DFT results

rev-vdW-DF2 predicts that the band of the O-H stretch of OH bonded to Hf and Si (one mode per cell) at the reacting site before the step O-Hf(OMe)3* + H2O → O-Hf(OH)(OMe)2* + MeOH (earlier: Hf(OMe)4 monomer binds at O-H and loses OMe as MeOH) on hydroxylated α-cristobalite SiO2(101) (single silanols, 4.9 OH/nm²) (1.6 nm² supercell) has a mean length of the stretching bonds of 0.980 Å.